Simulation summary

Si2H6 on F-terminated monoclinic HfO2(-111), 18.3 F per nm² (non-dissociative adsorption, θ = 0.76 nm⁻²) was studied in r²SCAN+rVV10 (remark: the surface is metastable, as it has a lower form), where its shortest bond from adsorbate H to surface Hf equals 2.27 Å, its largest change in Si-H bond length on adsorption equals 0.017 Å and its largest change in Si-Si bond length on adsorption equals 0.003 Å.